Computed values

| formula | space group | system | functional | result |
|---|---|---|---|---|
| ordered Sn0.5Ge0.5N | R3m, rhombohedral | - | PBEsol | density 5.528 g/cm³; mean distance to the nearest neighbour 1.949 Å; lattice constant a 3.161 Å; lattice constant c 22.84 Å; mean distance from the Sn site to its 4 nearest neighbours 2.424 Å |
| CdAl2Se2Te2 | C2, monoclinic | (001) plane strained biaxially by +1.5% | PW91 | mean electron effective mass 0.19 electron masses |